Compound	Symmetry	Case	observed	Functional	Enthalpy of formation [eV atom⁻¹]
TaVNi2Sn2	P63/mmc, #194	-	-	DFT-r2SCAN	-0.1
Y3SbSe6	Pm, #6	-	-	r²SCAN+D4	-1.7
LiBeN	Pnma, #62	-	-	DFT-r2SCAN	-1.0
FeTiGeO5	Cc	-	-	r²SCAN+U	-2.3
Re3Ni4Ir	P-6m2, #187	-	-	DFT-r2SCAN	0.0
Hf2TiB6	P63/mmc	-	-	DFT-r2SCAN	-1.1
Cs4CoO2Te	Imm2, #44	-	-	DFT-r2SCAN	-1.2
CsTlPb	Cm, #8	no spin	-	DFT-r2SCAN	-0.2
ScTiAl4	F-43m, #216	-	-	DFT-r2SCAN	-0.4
NaVF3	Fdd2, #43	-	-	r²SCAN+rVV10	-3.0
TiCl3	R-3c	-	TiCl3 (phase not stated): formation enthalpy -165 kcal/mol, or -1.789 eV/atom (298 K)	DFT-PBE	-1.6
BeF2	Amm2	-	BeF2 (phase not stated): formation enthalpy -1000 kJ/mol (298 K)	DFT-PBE	-3.2
La2NiInO6	P-1, #2	-	-	r²SCAN+U	-2.6
Cs7Fe4Te8	R3m, #160	-	-	r²SCAN+rVV10	-0.9
BiMgO2Cl	P4mm, #99	-	-	r²SCAN+rVV10	-2.1
C2H4B6O7	C2, #5	-	-	DFT-PBE	-1.4
CrMnAs	P4/nmm, #129	-	-	DFT-r2SCAN	-0.3
Na3LiSn2O6	C2/m, #12	-	-	r²SCANh	-2.0
Zr3N4	Fd-3m	-	-	DFT-PBE	-1.5
ZnCrS2	I212121, #24	-	-	r²SCAN+rVV10	-0.8
RbAgS	P4/nmm, #129	-	-	DFT-r2SCAN	-0.7
ZrTiGa	I4/mmm, #139	-	-	DFT-r2SCAN	-0.5
Gd2Pd2Sn	P4/mbm, #127	-	-	DFT-r2SCAN	-0.9
Na2CdS2	P42/nmc, #137	-	-	DFT-r2SCAN	-1.0